First-principles data

We ran transition-state theory on r²SCAN+rVV10 (no better than guessing on published processes) on the initial uptake of tricarbonyl(cycloheptatriene)molybdenum with no inhibitor on clean Mo(110) vs. AlN(0001) with 75% of the top-layer Al atoms capped by NH2 and the other 25% by NH3 (precursor partial pressure 10 Pa) (remark: this method missed its lab check on sticking probabilities; first steps on ideal surfaces, not a film's selectivity; this approach missed its lab check on selectivity; uptake on Mo(110) may be too high) and found that its orders of magnitude by which uptake on Mo(110) is faster than on AlN at 150 °C is 18.3, its orders of magnitude by which uptake on Mo(110) is faster than on AlN at 250 °C is 15.8 and its orders of magnitude by which uptake on Mo(110) is faster than on AlN at 350 °C is 14.0.